breakup of the free negative ion AlBr2⁻ into AlBr and Br⁻ fragments / ωB97M-V//ωB97X-D3(BJ) (remark: not checked against measurements) / dissociation energy at 0 K 1.48 eV
gas-phase dissociation InMe2(iBu)⁻ → InMe(iBu)⁻ + CH3 / ωB97M-V//ωB97X-D3(BJ) (remark: not checked against measurements) / dissociation energy at 0 K 1.72 eV
gas-phase dissociation Rh(CO)(PMe3)⁻ → Rh(CO)⁻ + PMe3 / ωB97M-V//ωB97X-D3(BJ) (remark: not checked against measurements) / dissociation energy at 0 K 1.63 eV
loss of NH2 from gas-phase Mo(NH2)2⁺ to form Mo(NH2)⁺ / ωB97M-V//ωB97X-D3(BJ) (remark: not checked against measurements) / dissociation energy at 0 K 3.51 eV
the gas-phase dissociation Nb(OEt)5⁺ → Nb(OEt)4 + OEt⁺ (rearranged) / ωB97M-V//ωB97X-D3(BJ) (remark: not checked against measurements) / dissociation energy at 0 K 2.08 eV
gas-phase dissociation AlMe(OiPr)⁻ → AlMe + OiPr⁻ / ωB97M-V//ωB97X-D3(BJ) (remark: not checked against measurements) / dissociation energy at 0 K 2.74 eV
breakup of the free negative ion OsI3⁻ into OsI2 and I⁻ fragments / ωB97M-V//ωB97X-D3(BJ) (remark: not checked against measurements) / dissociation energy at 0 K 2.26 eV
the gas-phase dissociation CoOBr2⁺ (rearranged) → CoBr2 + O⁺ / ωB97M-V//ωB97X-D3(BJ) (remark: not checked against measurements; unsure, as CCSD(T) disagrees) / dissociation energy at 0 K 6.11 eV
the gas-phase dissociation ZrCl4(C2H4)⁻ → ZrCl3(C2H4) + Cl⁻ / ωB97M-V//ωB97X-D3(BJ) (remark: not checked against measurements) / dissociation energy at 0 K 2.51 eV
the gas-phase dissociation Ni(O)H⁻ → NiO⁻ + H / ωB97M-V//ωB97X-D3(BJ) (remark: not checked against measurements; unsure, as CCSD(T) disagrees; a ground state's spin is unsure) / dissociation energy at 0 K 3.47 eV
the gas-phase dissociation Ti(CF3)(OMe)3⁻ → Ti(OMe)3 + CF3⁻ / ωB97M-V//ωB97X-D3(BJ) (remark: not checked against measurements) / dissociation energy at 0 K 1.96 eV
the gas-phase dissociation IrCl3(OH)⁻ → IrCl3 + OH⁻ / ωB97M-V//ωB97X-D3(BJ) (remark: not checked against measurements) / dissociation energy at 0 K 5.14 eV
gas-phase dissociation RuCpMe⁻ → RuMe + Cp⁻ / ωB97M-V//ωB97X-D3(BJ) (remark: not checked against measurements; unsure, as CCSD(T) disagrees; a ground state's spin is unsure) / dissociation energy at 0 K 2.46 eV
Y-atom loss from Y(SH)⁻ to give SH⁻ in the gas phase / ωB97M-V//ωB97X-D3(BJ) (remark: not checked against measurements; an atom's spin-orbit lowering may be too small) / dissociation energy at 0 K 2.06 eV
breakup of the free negative ion Mg(CF3)Cl⁻ into Mg(CF3) and Cl⁻ fragments / ωB97M-V//ωB97X-D3(BJ) (remark: not checked against measurements) / dissociation energy at 0 K 2.31 eV
the gas-phase dissociation FeCpCl(CO)2⁺ → FeCpCl(CO) + CO⁺ / ωB97M-V//ωB97X-D3(BJ) (remark: not checked against measurements; a ground state's spin is unsure) / dissociation energy at 0 K 7.40 eV
gas-phase dissociation SeH(NHMe)⁺ → SeH⁺ + NHMe / ωB97M-V//ωB97X-D3(BJ) (remark: not checked against measurements) / dissociation energy at 0 K 3.92 eV
cleavage of free SnCl3I⁺ into SnCl3 and I with the charge retained on the I fragment / ωB97M-V//ωB97X-D3(BJ) (remark: not checked against measurements) / dissociation energy at 0 K 2.82 eV
removal of one neutral hydrogen atom from gaseous HfH3Cl⁻ to leave HfH2Cl⁻ / ωB97M-V//ωB97X-D3(BJ) (remark: not checked against measurements; spin-contaminated) / dissociation energy at 0 K 3.27 eV
gas-phase dissociation dmae⁻ → (CH3)2NCH2CHO + H⁻, parent molecule: 2-dimethylaminoethoxyl radical / ωB97M-V//ωB97X-D3(BJ) (remark: not checked against measurements) / dissociation energy at 0 K 1.74 eV
gas-phase dissociation Hf(SiCl3)Cl3⁺ (rearranged) → Hf(SiCl3)Cl2⁺ (rearranged) + Cl / ωB97M-V//ωB97X-D3(BJ) (remark: not checked against measurements) / dissociation energy at 0 K 2.84 eV
cleavage of free InO(OH)⁺ into In(OH) and O with the charge retained on the O fragment / ωB97M-V//ωB97X-D3(BJ) (remark: not checked against measurements) / dissociation energy at 0 K 6.89 eV
removal of one neutral chlorine atom from gaseous NbCl4(NCO)⁻ to leave NbCl3(NCO)⁻ / ωB97M-V//ωB97X-D3(BJ) (remark: not checked against measurements; far from the other functionals) / dissociation energy at 0 K 3.54 eV
the gas-phase dissociation RuH(CO)2⁻ → Ru(CO)2 + H⁻ / ωB97M-V//ωB97X-D3(BJ) (remark: not checked against measurements; unsure, as CCSD(T) disagrees) / dissociation energy at 0 K 3.57 eV